Calculated properties

With r²SCAN+rVV10, for the best-conducting or the mean polarisation, we obtain for Y5C3 (R-3m) an energy ħω_pl of the lowest plasma resonance (highest-conductivity or mean polarisation) of 12.59 eV.